Simulation summary

* ordered Cd0.5Zn0.5O (P3m1), at p = 20 GPa: PET-OMat-S+D3(BJ) (machine-learned potential) (remark: without LO-TO splitting) top zone-centre optical mode 658 cm-1
* ordered Mg0.5Zn0.5O (P-4m2), +2.4% (001) biaxial strain, out-of-plane dimension fixed: GLLB-SC average electron effective mass 0.34 m₀